BaCoO2 [P3121] by DFT-PBEsol → D(E) averaged from about 0.4 eV below to about 0.4 eV above E$_F$ 0.587 states/eV per atom, spin polarization near the Fermi level -82.41 %, largest local magnetic moment (spin contribution) 2.336 μ_B
FeAl2O4 [Fd-3m], +0.75% biaxial strain in the (001) plane by DFT-PBEsol (remark: doubtful: the average over energy may be far from the value at the Fermi level itself, and can even change the other way) → D(E) averaged from about 0.4 eV below to about 0.4 eV above E$_F$ 0.395 states/eV per atom
AlGaNP [Pc, monoclinic] by SCAN → D(E) averaged from about 0.4 eV below to about 0.4 eV above E$_F$ 0.052 states/eV per atom
Nb$_2$Si$_2$CGe$_3$ [Cmm2, orthorhombic] by r2SCAN+rVV10 → D(E) averaged from about 0.4 eV below to about 0.4 eV above E$_F$ 0.375 states/eV per atom
ZrMoPt$_4$Si$_6$ [Pm, monoclinic], uniaxial strain ε = +0.75% along [001] by WC → D(E) averaged from about 0.4 eV below to about 0.4 eV above E$_F$ 0.284 states/eV per atom
TiMo2NbO8 [Immm], on the lattice of TiV2NbO8 by optB88-vdW → D(E) averaged from about 0.4 eV below to about 0.4 eV above E$_F$ 0.463 states/eV per atom
Ba$_3$IrMn$_2$O$_9$ [R3m, rhombohedral] by rSCAN (remark: doubtful) → D(E) averaged from about 0.4 eV below to about 0.4 eV above E$_F$ 0.254 states/eV per atom, spin polarization near the Fermi level -69.63 %
V2WMoTe8 [P3m1], +1% biaxial strain in the (0001) plane by DFT-PBE → D(E) averaged from about 0.4 eV below to about 0.4 eV above E$_F$ 0.323 states/eV per atom, spin polarization near the Fermi level -16.42 %, largest local magnetic moment (spin contribution) 0.814 μ_B